According to DFT (PBE), a neutral Se vacancy (VSe) (site 1 of 2) in Ge$_6$S$_3$Se$_2$Te (P3m1, #156) (pure-element reservoirs, 36-atom supercell) (remark: doubtful: it includes the strain energy of another functional's geometry) has a formation energy of 2.04 eV.
At the DFT (PBE) level, a neutral Ga vacancy (VGa) in a sheet of InGaSe$_2$ (pure-element reservoirs, 32-atom supercell) shows a formation energy of 2.37 eV.
At the DFT (PBE) level, a neutral Ga-on-B antisite defect (GaB) in GaBSb$_2$ (P$\bar{4}$m2, #115) (pure-element reservoirs, 64-atom supercell) shows a formation energy of -1.53 eV.
According to PET-MAD-S 1.6 (machine-learned potential), a neutral N vacancy in Zr4CN3 (Pm-3m) (32-atom cell, from the pure elements) has a formation energy of 3.36 eV.